Relaxed structures from a DFT study of a free-standing 0.81 nm diameter [010] nanowire of Ni2Si (Pnma); 18 atoms per repeat

They can include metastable forms, forms that only their symmetry keeps from distorting, and reference structures, such as a clean host or a free molecule. Many lattices were held, and may come from another functional.

A wire (12 Ni and 6 Si atoms), relaxed in PBEsol:
18
Lattice="3.6987 0 0 0 18.8 0 0 -9.4 16.2813" pbc="T F F"
Ni 2.774 3.829 5.234
Si 0.925 7.312 5.672
Si 0.925 2.686 5.807
Ni 0.925 5.15 6.155
Ni 2.774 6.742 6.773
Ni 2.774 2.093 6.947
Si 2.774 4.577 7.403
Ni 0.925 8.075 7.77
Ni 0.925 3.319 8.068
Ni 0.925 0.98 8.232
Ni 0.925 5.716 8.637
Si 2.774 7.532 8.934
Si 2.774 1.722 9.246
Ni 2.774 3.994 9.61
Ni 0.925 2.498 10.35
Ni 0.925 7.504 10.269
Si 0.925 4.779 10.736
Ni 2.774 6.094 10.69

A wire (12 Ni and 6 Si atoms), relaxed in r2SCAN:
18
Lattice="3.6987 0 0 0 18.8 0 0 -9.4 16.2813" pbc="T F F"
Ni 2.774 3.796 5.223
Si 0.925 7.302 5.687
Si 0.925 2.663 5.804
Ni 0.925 5.139 6.148
Ni 2.774 6.74 6.79
Ni 2.774 2.09 6.953
Si 2.774 4.567 7.39
Ni 0.925 8.107 7.763
Ni 0.925 3.312 8.067
Ni 0.925 0.967 8.249
Ni 0.925 5.724 8.635
Si 2.774 7.578 8.937
Si 2.774 1.717 9.259
Ni 2.774 3.993 9.605
Ni 0.925 7.526 10.263
Ni 0.925 2.499 10.363
Si 0.925 4.78 10.728
Ni 2.774 6.099 10.667
